Simulation summary

At the DFT-r2SCAN level, Ar solute at the Σ13 (320)/[001] symmetrical tilt grain boundary of fcc Cu (substituting for Cu 2.4 Å from the boundary plane, one solute atom per 0.69 nm²) (remark: this method missed its lab check) shows an energy change on moving the solute from a substitutional site in bulk Cu to the segregation site of -1.21 eV.